Calculated properties

With r2SCAN, we obtain for the recoil ejection of GeH2 from the surface of (100)-oriented Si0.5Ge0.5 (2×1 reconstruction, starting termination of one H per dimer atom, subsequent HCl uptake of 3.3 nm⁻²) (whole GeH2 group kicked along the outward surface normal, 2 Ge–Ge bonds to the surface, group's Ge atom 3.37 Å below the topmost atom, 1.22 nm² cell, 0 K) a mean length of its Ge-Ge bonds to the surface (before the kick) of 2.41 Å, a mean Ge-H bond length within the group (before the kick) of 1.54 Å and a net Bader charge on the group before the kick of 0.02 e.